Computed values

We ran HSE06 ΔSCF on r²SCAN geometries on an In atom (with a share of the trapped electrons; neighbours O at 2.14, 2.14, 2.22 and 2.52 Å; nearest metal Zn at 2.61 Å; 2.33 Å from the defect) at an O vacancy holding one H (charge -1; as H on metal; the missing O was bonded to 3 In; nearest metals In at 2.1 Å, In at 2.2 Å, In at 2.3 Å, Zn at 3.1 Å and Zn at 3.2 Å) in amorphous In-Zn oxide (In:Zn = 1:1) (remark: not checked against measurements; a learned potential made the glass; it may ionize in a larger cell; metals trap two of the electrons, and in HSE06 such forms are almost never as stable as charge +1; without the cell's charged background, about 0.2 eV higher per unit of positive charge) and found that its indium 3d core-level binding energy minus its mean value in the film without defects is -0.57 eV.

We ran HSE06 ΔSCF on r²SCAN geometries on an In atom (neighbours O at 2.05, 2.12, 2.14, 2.27 and 2.45 Å; H at 1.87 Å; nearest metal Zn at 3.25 Å; 1.87 Å from the defect) at an O vacancy holding two H (charge +2; as one H on metal and a hydroxyl; the missing O was bonded to 4 In; nearest metals In at 1.9 Å, In at 2.0 Å, In at 2.4 Å, In at 2.6 Å and In at 3.3 Å) in amorphous In-Zn-O with In:Zn = 2:1 (remark: not checked against measurements; a learned potential made the glass; includes a lasting rearrangement of the glass; without the cell's charged background, about 0.2 eV higher per unit of positive charge) and found that its indium 3d core-level binding energy minus its mean value in the film without defects is -0.36 eV.